DFT results

With RPBE//rev-vdW-DF2, we obtain for the reaction Ir(hfac)(CO)2* + O* → Ir(CO)2* + CF3C(O)2CHC(CF3)O* on Ir(211) (hfac: hexafluoroacetylacetonate) (remark: this method puts whole depositions too far uphill) a ΔE<sub>rxn</sub> (species adsorbed separately) of 0.09 eV.

Calculations on the reaction Mo((CH3)3CN)2(N(CH3)2)2* + O* → Mo((CH3)3CN)2(CH3NCH2)(N(CH3)2)* + OH* on Mo(321) with RPBE//rev-vdW-DF2 (remark: this method puts whole depositions too far uphill) yield a ΔE<sub>rxn</sub> (species adsorbed separately) of -0.39 eV.

Calculations on decomposition of surface-bound Mo(C<sub>6</sub>H<sub>6</sub>) to Mo* and C<sub>6</sub>H<sub>6</sub>* on Si-terminated tetragonal MoSi<sub>2</sub> (112) with r2SCAN+rVV10//rev-vdW-DF2 (remark: this method puts whole depositions too far uphill) yield a ΔE<sub>rxn</sub> (species adsorbed separately) of 1.85 eV.

Calculations on the surface reaction SiHCH₂CHCH₂_ads → SiCH₂CHCH₂_ads + H_ads on NiSi(111), Ni/Si termination with RPBE//rev-vdW-DF2 (remark: not checked against measurements; the surface itself rearranges; a pose that displaces a surface atom is lower) yield a ΔE<sub>rxn</sub> (species adsorbed separately) of -0.19 eV.

Calculations on the reaction acetone → C3H5O* + H* (by C-H scission, on the surface's metal atoms) on bare TiN(100) (1.16 nm² cell) with optB88-vdW//r2SCAN+rVV10 (remark: not checked against measurements) yield a final-state energy with products adsorbed, relative to reactants at infinite separation of -1.05 eV.

With r2SCAN+rVV10//rev-vdW-DF2, we obtain for the reaction Mo(NH3)Cl3* → Mo(NH2)Cl3* + H* on Mo/N-terminated β-Mo2N(001) (remark: this method puts whole depositions too far uphill; may include the slab's own magnetism) a ΔE<sub>rxn</sub> (species adsorbed separately) of -0.99 eV.

With optB88-vdW//rev-vdW-DF2, we obtain for CH<sub>2</sub>C(CH<sub>2</sub>)CO(a) → CH<sub>2</sub>CCH<sub>2</sub>(a) + CO(a) on the ruthenium (0001) surface (remark: not checked against measurements) a ΔE<sub>rxn</sub> (species adsorbed separately) of -0.51 eV.

Calculations on the surface step Al(Me-amd)(C<sub>2</sub>H<sub>5</sub>)<sub>2</sub>* → Al(C<sub>2</sub>H<sub>5</sub>)<sub>2</sub>* + Me-amd* on the Al/Co-terminated CoAl(110) surface (Me-amd: N,N'-dimethylacetamidinate) with r2SCAN+rVV10//rev-vdW-DF2 (remark: this method puts whole depositions too far uphill; the slab's lower magnetic state isn't used) yield a ΔE<sub>rxn</sub> (species adsorbed separately) of -0.37 eV.